First-principles data

When a silver interstitial in zeta-niobium pentoxide is calculated with G₀W₀@r2SCAN + r2SCAN relaxation energies (remark: a lower state may be missing; less sure for a partly filled d or f shell; an unsure finite-size correction; a charge may not be stable; the host's gap is unsure; not converged with the cell's size; not checked against measurements), the E(+5/+4) - E_VBM is 0.51 eV and the E(+4/+3) - E_VBM is 0.63 eV.

When a tungsten-for-hafnium substitution neighboring a vacant oxygen site in m-hafnium oxide (on the O site with 3 Hf neighbours at a mean 2.08 Å, net spin 1 μB at charge +3 and 2 μB at charge +2) is calculated with hybrid DFT (HSE06) (remark: the spin is unsure; the pair isn't bound at some charges), the E(+3/+2) - E_VBM is 2.90 eV and the E_CBM - E(+3/+2) is 2.82 eV.

When Nb on Ge's site in rutile GeO2 (space group P42/mnm) (in its lowest form at each charge) is calculated with hybrid DFT (HSE06) (remark: not checked against measurements), the E(+1/0) - E_VBM is 2.90 eV, the dε(+1/0)/dP, referenced to the VBM is 4 meV/GPa and the d(EC − ET)/dp, +1/0 level is 48 meV/GPa.

When a germanium-for-silicon substitution neighboring a hafnium-for-silicon substitution in beta-silicon nitride (space group P6₃/m) (net spin 0 μB at charge 0 and 1 μB at charge -1) is calculated with HISS (remark: one charge is never the lowest (negative U); the pair isn't bound at some charges; this method missed its lab check), the acceptor ionization energy (0/-1) is 5.28 eV and the E_CBM - E(0/-1) is 1.35 eV.

When an Mo atom inserted into amorphous GeSe (mean over cells' lowest sites) is calculated with PBEsol on r2SCAN geometries (remark: not checked against measurements; a learned potential made the glass; inside a band), the E(+6/+5) - E_VBM is -0.42 eV and the E(+5/+2) - E_VBM is -0.22 eV.

We ran hybrid DFT (HSE06) on a gadolinium-for-zirconium substitution in ordered Hf₀.₅Zr₀.₅O₂ (space group Cmmm) (remark: the host's gap may be too narrow; not checked against measurements; 4f levels left out) and found that its E(+1/-1) - E_VBM is 0.44 eV.

When sulfur at a substitutional site neighboring tin at a substitutional site in diamond-cubic germanium (net spin 1 μB at charge +1 and 0 μB at charge 0) is calculated with hybrid DFT (HSE06) (remark: it has rearranged away from the named sites), the E(+1/0) - E_VBM is 0.46 eV and the donor ionization energy (+1/0) is 0.33 eV.

We ran hybrid DFT (HSE06) on B on Si's site next to Ti on Hf's site in HfSiO4 (space group I41/amd) (in its lowest form at each charge) (remark: the pair may not be bound; its two charges lie on unlike sites or axes; not checked against measurements) and found that its E(-1/-2) - E_VBM is 4.30 eV, its dε(-1/-2)/dP, referenced to the VBM is 34 meV/GPa and its d(EC − ET)/dp, -1/-2 level is -10 meV/GPa.

When a copper-for-yttrium substitution in YAG (YAG) is calculated with G₀W₀@r2SCAN + r2SCAN relaxation energies (remark: less sure for a partly filled d or f shell; the host's gap may be too narrow; a doubtful quasiparticle; not converged with the cell's size; not checked against measurements), the acceptor ionization energy (0/-1) is 1.77 eV.

When a germanium-for-lanthanum substitution in A-type lanthanum oxide (net spin 1 μB at charge 0 and 0 μB at charge -1, in a metastable form at charge -1) is calculated with DD-r2SCAN (remark: one charge is never the lowest (negative U)), the acceptor ionization energy (0/-1) is 3.44 eV and the E_CBM - E(0/-1) is 2.59 eV.

We ran hybrid DFT (HSE06) on C on B's site in BN (space group F-43m) (net spin 0 μB at charge +1 and 1 μB at charge 0) (remark: one charge is never the lowest (negative U)) and found that its E(+1/0) - E_VBM is 5.27 eV and its donor ionization energy (+1/0) is 0.51 eV.

When a silver-for-tin substitution in tetragonal rutile tin dioxide (net spin 2 μB at charge -1 and 1 μB at charge -2) is calculated with DFT (r2SCAN) (remark: one charge would lose its carrier to a band; this method missed its lab check), the E(-1/-2) - E_VBM is 2.22 eV and the E_CBM - E(-1/-2) is -0.45 eV.

We ran hybrid DFT (HSE06) on interstitial Fe in ceria (CeO2) (space group Fm-3m) (remark: a lower state may be missing; less sure for a partly filled d or f shell; r2SCAN misplaces the host's 4f levels; an unsure finite-size correction; a charge may not be stable; the host's gap may be too narrow; this method missed its lab check) and found that its E(+6/+5) - E_VBM is 0.53 eV and its E_CBM - E(+6/+5) is 3.10 eV.

We ran hybrid DFT (HSE06) on a scandium-for-aluminum substitution neighboring a hydrogen interstitial in w-aluminum nitride (net spin 1 μB at charge 0 and 0 μB at charge -1) (remark: one charge is never the lowest (negative U)) and found that its acceptor ionization energy (0/-1) is 2.06 eV and its E_CBM - E(0/-1) is 3.53 eV.

When a cobalt-for-titanium substitution in anatase titanium dioxide (net spin 1 μB at charge 0 and 2 μB at charge -1, in a metastable form at charge -1) is calculated with HISS (remark: the same atoms are lower as another defect; a lower electronic state was found; this method missed its lab check), the acceptor ionization energy (0/-1) is 1.56 eV and the E_CBM - E(0/-1) is 2.91 eV.

We ran DFT (r2SCAN) on an iridium-for-titanium substitution in antiferrodistortive strontium titanate (net spin 2 μB at charge +1 and 1 μB at charge 0) (remark: depends on the cell's size; may include a distortion of the host itself; this method missed its lab check) and found that its E(+1/0) - E_VBM is 1.12 eV and its donor ionization energy (+1/0) is 1.18 eV.